SCAN run on monoclinic PdTeSe (space group P2₁/m) finished: density of states within about 0.2 eV of the Fermi level = 0.407 states/eV per atom, energy relative to the P3m1 structure = 6.53 meV/atom
mBEEF run on tetragonal Y₃AuCu₂ (space group P4/mmm) finished: density of states within about 0.2 eV of the Fermi level = 0.557 states/eV per atom